First-principles data

1. cubic diamond (C), N_i, charge 0, spin 1/2, about C2v symmetry, nucleus: C with 4 C at 1.50 to 1.55 Å, 3.54 Å from the atom with the most spin, mean of 4 alike: r2SCAN on HSE06 geometries net spin on the atom (in its Voronoi cell) 0.009 electrons
2. diamond cubic Si in Fd-3m, interstitial Mo, charge +1, spin 1/2, about C3v symmetry, nucleus: Si with 4 Si at 2.35 to 2.36 Å, 4.52 Å from the atom with the most spin, mean of 3 alike: PBEsol on HSE06 geometries (remark: sensitive to the k-mesh) net spin on the atom (in its Voronoi cell) 0.003 electrons
3. 4H-SiC, Si_C–V_C complex, 4H polytype, charge -1, spin 1/2, on the quasi-cubic site of C and the quasi-cubic site of C, about C1 symmetry, nucleus: Si with 4 C at 1.89 to 1.90 Å, 6.07 Å from the atom with the most spin: r2SCAN on HSE06 geometries net spin on the atom (in its Voronoi cell) 0.021 electrons
4. m-HfO2, Hf_i, charge -1, spin 1/2, about C1 symmetry, nucleus: Hf with 7 O at 2.04 to 2.25 Å, 5.16 Å from the atom with the most spin: hybrid DFT (HSE06) net spin on the atom (in its Voronoi cell) 0.010 electrons, net s spin on the atom (in its PAW sphere) 0.001 electrons, net d spin on the atom (in its PAW sphere) 0.010 electrons
5. sinoite (Si2N2O), C_N–V_O complex, charge 0, spin 1/2, about C1 symmetry, nucleus: Si with 3 N at 1.74 to 1.76 Å, 3.9 Å from the atom with the most spin: r2SCAN on HSE06 geometries net spin on the atom (in its Voronoi cell) 0.023 electrons
6. alpha-quartz SiO2 in P3221, Mg on Si's site next to N on O's site, charge 0, spin 1/2, about C1 symmetry, nucleus: Si with 4 O at 1.60 to 1.71 Å, 2.87 Å from the atom with the most spin: DD-PBE0 on HSE06 geometries net spin on the atom (in its Voronoi cell) 0.006 electrons
7. beta-Si3N4, Si_N–V_N complex, charge -1, spin 1/2, on the N site with 3 Si at a mean 1.74 Å and the N site with 3 Si at a mean 1.74 Å, about C1 symmetry, nucleus: Si with 3 Si at 2.17 to 2.21 Å, part of the defect, 2.54 Å from the atom with the most spin: PBEsol on HSE06 geometries (remark: this charge is never the stable one) net spin on the atom (in its Voronoi cell) 0.102 electrons
8. alpha-GaN, Ni_i, charge +2, spin 1, about C3v symmetry, nucleus: Ni with 6 N at 2.08 to 2.33 Å and 6 Ga at 2.29 to 2.63 Å, part of the defect and with the most spin: r2SCAN on HSE06 geometries net spin on the atom (in its Voronoi cell) 1.408 electrons
9. HfZrO4 in Pc, Al on Hf's site next to a vacancy of O, polar orthorhombic phase, Hf and Zr in alternate (001) planes, charge +2, spin 1/2, on the O site with 2 Hf and 2 Zr at a mean 2.19 Å, about C1 symmetry, nucleus: Hf with 7 O at 2.04 to 2.50 Å, 2.5 Å from the atom with the most spin: DD-PBE0 on HSE06 geometries net spin on the atom (in its Voronoi cell) -0.005 electrons
10. cubic Y2O3 in Ia-3, vacancy of Y, charge -2, spin 1/2, on the Y site with 6 O at a mean 2.28 Å, about C1 symmetry, nucleus: Y with 6 O at 2.23 to 2.32 Å, 2.3 Å from the atom with the most spin: hybrid DFT (HSE06) (remark: this charge is never the stable one) net spin on the atom (in its Voronoi cell) -0.006 electrons, net s spin on the atom (in its PAW sphere) -0.001 electrons, net p spin on the atom (in its PAW sphere) -0.004 electrons, net d spin on the atom (in its PAW sphere) -0.008 electrons, net f spin on the atom (in its PAW sphere) 0.001 electrons
11. zinc blende Si0.5Ge0.5, N_Si, an ordered alloy, charge 0, spin 1/2, about Td symmetry, nucleus: Si with 4 Ge at 2.40 to 2.42 Å, 6.2 Å from the atom with the most spin, mean of 12 alike: PBEsol on HSE06 geometries net spin on the atom (in its Voronoi cell) 0.008 electrons
12. InGaZnO4 in No. 10, Sn_Ga–V_Ga complex, Ga and Zn ordered in rows, charge -1, spin 1/2, about C1 symmetry, nucleus: Sn with 5 O at 1.94 to 2.06 Å, part of the defect, 4.01 Å from the atom with the most spin: r2SCAN on HSE06 geometries (remark: this charge is never the stable one) net spin on the atom (in its Voronoi cell) 0.000 electrons
13. bixbyite In2O3, Fe_In, charge +1, spin 2, on the In site with 6 O at a mean 2.19 Å, about C2 symmetry, nucleus: Fe with 6 O at 1.87 to 2.15 Å, part of the defect and with the most spin: r2SCAN on HSE06 geometries net spin on the atom (in its Voronoi cell) 3.538 electrons